Computed values

Q: What does HSE06 hybrid DFT give for RbTlFeCl4 [P-1]?
A: The computed smallest direct gap is 3.66 eV and the computed band gap in the presence of spin-orbit coupling is 3.61 eV.

Task: estimate the r2SCAN meta-GGA result for Zr3Pd2Ga4 [C2/m].
Answer: Vzz at the Pd nucleus 5.02 ×10²¹ V/m², asymmetry parameter η of the Pd EFG tensor 0.18, unsigned quadrupole coupling constant (QCC) of Pd 80.1 MHz and maximum palladium nuclear quadrupole resonance (NQR) frequency 23.9 MHz

Task: estimate the r2SCAN meta-GGA result for Y3Ir2Al9 [Immm].
Answer: bare intraband plasma frequency ħω_p 2.84 eV, smallest principal value of unscreened ħω_p 2.59 eV, lowest plasmon excitation energy 15.85 eV, quasi-static Q_LSPR (−ε1/ε2) at 633 nm 0.08, total solar absorptance of an opaque surface 43 % and VLT (10 nm film) 21 %

Q: What does HSE06 hybrid DFT give for MnInF3 [P-1]?
A: The computed smallest direct gap is 2.33 eV.

Task: estimate the r²SCAN+U result for ZnMn2GaO6 [P1].
Answer: me* (13° from [10−1]) 0.75 m_0, me* (11° from [1−11]) 0.98 m_0 and electron effective mass m* along a direction tilted 13° from the reciprocal axis b* 6.8 m_0

Task: estimate the r²SCAN+U+rVV10 result for MnNpCl5 [C2/c].
Answer: closest Mn–Cl contact distance 2.37 angstrom and closest Np–Cl contact distance 2.73 angstrom

Q: What does r2SCAN meta-GGA give for LiNpSb2O8 [Cmmm]?
A: The computed smallest direct gap is 1.31 eV and the computed band gap in the presence of spin-orbit coupling is 1.00 eV.

Task: estimate the r2SCAN meta-GGA result for Pt3Cu2Au [P-3m1].
Answer: ε′(633 nm) -13 and dielectric loss factor ε″ at 633 nm wavelength 18